First-principles data

Task: estimate the DFT-r2SCAN result for La2CoSn4 (No. 38) (wavelength: 633, thickness: 10).
Answer: minimum plasma energy over polarizations 1.34 eV, intermediate-to-maximum principal plasma frequency ratio 0.53, optical reflectance for 633 nm light 52 %, −Re(ε)/Im(ε) at a wavelength of 633 nm 0.00, lightness index L* 76 and CIELAB red–green component 1

Task: estimate the r²SCAN+rVV10 result for AuGaSiO5 (C2/m).
Answer: mean atomic volume 11.2 Å3/atom

Task: estimate the r²SCAN+rVV10 result for Sn3GeTe4 (No. 160).
Answer: mean atomic volume 31.2 Å3/atom

Q: What does DFT-PBEsol give for LiTi2Co2Rh4InSn2 (No. 139)?
A: The net magnetic moment μ is 0.16 Bohr magnetons per atom.

Q: What does DFT-r2SCAN give for Ta7B2 (No. 59)?
A: The formation enthalpy is -0.39 eV atom⁻¹.

Task: estimate the DFT-r2SCAN result for ZrSnGe (No. 63).
Answer: formation enthalpy -0.49 eV atom⁻¹

Q: What does DFT-r2SCAN give for PtHg (No. 12)?
A: The incompressibility is 114 GPa.

Task: estimate the r²SCAN+rVV10 result for the iron disulfide (103) surface (No. 122).
Answer: E_surf 0.08 J/m^2

Q: What does r²SCAN+U give for Ca4V3O7 (R-3)?
A: The mean atomic volume is 11.9 Å3/atom.

Q: What does DFT-r2SCAN give for GdCd4O(BO3)3 (Cm)?
A: The spin-spiral energy gain over the lowest collinear state is 0.0 meV per magnetic atom, the departure from collinearity between the closest mutually rotated neighbouring moments in the spiral is 0.00 degrees and the turn angle per unit length of the magnetic spiral is 0 ° per nm.

Task: estimate the r²SCAN+U result for TiNb2O5 (No. 148).
Answer: formation enthalpy -2.86 eV atom⁻¹

Q: What does r²SCAN+rVV10 give for NiAuO2(NO3) (No. 14)?
A: The formation enthalpy is -0.39 eV atom⁻¹.

Q: What does r²SCAN+rVV10 give for BiIr2O7 (No. 14)?
A: The maximum atomic magnetic moment μ_max is 0.49 Bohr magnetons, the J_s is 0.00 T, the absolute value of the spin polarization at E_F is 0.00 % and the energetic preference for ferromagnetism over the lowest-lying alternative ordering is -15 meV per magnetic atom.

Q: What does DFT-PBEsol give for Li3Co4Ni3Ga8 (No. 65)?
A: The incompressibility is 128 GPa.

Task: estimate the DFT-r2SCAN result for Ca6La2NiMn3Ge4O24 (No. 148).
Answer: calculated density 5.49 g/cm^3, ΔE vs. competing phases 56 meV atom⁻¹ and cohesive energy of the solid 5.54 eV atom⁻¹

Task: estimate the DFT-r2SCAN result for Zr2SiN4 (No. 19).
Answer: net magnetic moment μ 0.00 Bohr magnetons per atom